PBEsol ΔSCF on r²SCAN+rVV10 geometries predicts that an F atom (bonded to 3 Mg of the surface) of reacted XeF2 (split into Xe (with no bond to the surface) and 2 × F (on Mg)) on bare MgO(100) (coverage 0.71 per nm²) (remark: not checked against measurements; other products may be lower) has a F 1s BE shift (reference: F attached to Xe in XeF2 vapor) of -2.05 eV.

HSE06 ΔSCF on r²SCAN+rVV10 geometries gives an F atom (bonded to Hf; one of 4 alike) of intact adsorbed HfF4 on (0001) face of beta-Si3N4 with surface densities of 6.0 nm⁻² F and 6.0 nm⁻² NH (coverage 0.67 per nm²) (remark: not checked against measurements) a F 1s BE shift (reference: F attached to Hf in HfF4 vapor) of -1.61 eV.